{"formula": "Mo2SeSTe2", "case": "2D sheet", "xc": "GGA-PBEsol", "remark": "doubtful: the cell and its end members may not have kept one structure", "energy of mixing from MoSTe and MoSeTe as such sheets [meV/atom]": -2.721}